{"formula": "formation of C2H6* and Zn* from Zn(C2H5)* and H* on Cu(111)", "xc": "rev-vdW-DF2", "length of the breaking Zn-C bond in the transition state [Å]": 2.16, "forming C-H bond distance at the TS [Å]": 1.73, "magnitude of the TS imaginary frequency with the slab atoms held fixed [cm-1]": 1045, "net charge on the adsorbate at the saddle point (Bader partitioning) [e]": 0.21, "zero-point vibrational energy correction to the forward reaction barrier [eV]": -0.08}
{"formula": "elementary step Zn(C2H5)2F* + * → Zn(C2H5)F* + C2H5* on Ru(0001)", "xc": "rev-vdW-DF2", "length of the breaking Zn-C bond in the transition state [Å]": 2.22, "magnitude of the TS imaginary frequency with the slab atoms held fixed [cm-1]": 54, "net charge on the adsorbate at the saddle point (Bader partitioning) [e]": -0.45, "zero-point vibrational energy correction to the forward reaction barrier [eV]": 0.00}